DFT results

## Ti4Ni4In2BiSb (space group I-4)
GW (G0W0 from r2SCAN) results
calculated band gap: 0.76 eV